1. ordered GaP₀.₈Sb₀.₂ (Cm, monoclinic), neutral gallium interstitial (Gaᵢ), supercell size: 30 atoms: r²SCAN calculated largest E_g near the Fermi energy 1.124 eV, calculated HOMO-LUMO gap 0.000 eV
2. Ba₂H₂BrCl₃ (Pm, monoclinic): GGA-PBEsol atomic volume 24.8 Å³/atom